Task: estimate the r2SCAN+rVV10 result for Tl₂PbGeBr₆ (space group P2₁/c, #14).
Answer: volume per atom 33 Å³ per atom

Task: estimate the r2SCAN+rVV10 shifted to the HSE06 gap result for BaMgSnTe3 (space group P21/m).
Answer: calculated absorption onset relative to the band gap 0.27 eV, direct absorption onset at α = 10 μm⁻¹ 2.53 eV, direct optical absorption coefficient α at λ = 589 nm 0.00 per μm and ideal solar cell efficiency η (thickness L = 0.5 μm, direct absorption) 15.2 %